First-principles data

* Zn2ScSbO6 in R3, at 300 K: DFT-r2SCAN median mean free path (MFP) of heat-conducting phonons 43 nm, thermal-conductivity-weighted median phonon group velocity 3.4 km/s, median lifetime of heat-carrying phonons 10 ps
* monoclinic Ho(SeO3)F in P21/c, no. 14, absolute temperature 300 K: DFT-r2SCAN phonon thermal conductivity along the a axis 3.5 W/(m K), b-direction phonon thermal conductivity k_ph 2.8 W/(m K), lattice thermal conductivity along the c axis 2.7 W/(m K)